Calculated properties

unsupported 6-cation-layer HfO₂ (001) slab cleaved from the monoclinic P21/c phase, 2×1 cell, bare, doped with 2 Y for Hf and 1 O vacancy per 53 Å² cell, dopants in the second cation layer by one-shot HSE06 on r²SCAN+rVV10 orbitals and geometries (remark: the same calculation in r2SCAN+rVV10 missed its lab check; includes a move of the O vacancy to the surface; the doped film is only metastable with the dopants in the middle) → ΔE_seg of Y from the middle of the slab (favorable if < 0) -0.484 eV per Y